First-principles data

According to r2SCAN+rVV10, YScN2 (R-3m, #166) has a bulk modulus K of 190 GPa.
At the r2SCAN+rVV10 level, Ag2HgSiTeSe3 (Cm, #8) shows a bulk modulus K of 39 GPa.
According to DFT-r2SCAN, MoReSi3 (I4mm, #107) has a bulk modulus K of 243 GPa.
At the DFT-r2SCAN level, CoNi2 (R-3m, #166) shows a bulk modulus K of 220 GPa.
According to DFT-r2SCAN, Zr3C2Te (P-3m1, #164) has a bulk modulus K of 160 GPa.
According to DFT-PBEsol, Y2Si2O7 (C2, #5) has a bulk modulus K of 102 GPa. In the lab, Y2Si2O7 (γ, P21/c) shows a bulk modulus of 112 GPa (ceramic).
At the DFT-r2SCAN level, Sr3NiCu2 (Cmcm) shows a bulk modulus K of 25 GPa.
At the DFT-r2SCAN level, Cu19As2 (P-3, #147) shows a bulk modulus K of 151 GPa.
At the r2SCAN+D4 level, tsumoite (BiTe) shows a bulk modulus K of 29 GPa.
According to DFT-r2SCAN, Na2PtCuSn2 (P21/c, #14) has a bulk modulus K of 57 GPa.
At the DFT-r2SCAN level, Zr4Ge3 (I-43d, #220) shows a bulk modulus K of 127 GPa.
At the r2SCAN+rVV10 level, GeSi3 (P-4m2) shows a bulk modulus K of 93 GPa.
At the DFT-r2SCAN level, NiHf15O32 (P1) shows a bulk modulus K of 219 GPa.
According to DFT-PBEsol, Co4Ni15OsPt20 (I4/m, #87) has a bulk modulus K of 257 GPa.
At the DFT-r2SCAN level, Ti3WN5 (P3m1, #156) shows a bulk modulus K of 309 GPa.
At the DFT-r2SCAN level, CdBeO2 (I-42d) shows a bulk modulus K of 154 GPa.
At the r2SCAN+U level, Nb7V8SiO32 (P1) shows a bulk modulus K of 226 GPa.
At the DFT-r2SCAN level, La2ScZrNi4 (Pmm2) shows a bulk modulus K of 62 GPa.
According to DFT-r2SCAN, K3BiO (P1, #1) has a bulk modulus K of 11 GPa.
According to r2SCAN+rVV10, Sr3MgCdSb2Te2 (P2/m, #10) has a bulk modulus K of 40 GPa.
According to r2SCAN+rVV10, Na3ScCl6 (P21/c) has a bulk modulus K of 27 GPa.
According to DFT-r2SCAN, Sr2SnSiAs4 (C2/c, #15) has a bulk modulus K of 45 GPa.
At the DFT-r2SCAN level, Sc2TiTa2Si4 (Pnma, #62) shows a bulk modulus K of 152 GPa.
According to r2SCAN+rVV10, BaLa2Te4 (I-42d, #122) has a bulk modulus K of 47 GPa.